First-principles data

- CaBaSi in Pnma: r2SCAN shifted to the HSE06 gap n_a(589 nm) 4.15, refractive index n along [010] at λ = 589 nm 3.39, c-axis refractive index at 589 nm 3.80
- SrAg2O4 in I41/a: r2SCAN shifted to the HSE06 gap index of refraction at 589 nm for light polarized perpendicular to the c-axis 2.58, c-axis refractive index at 589 nm 3.06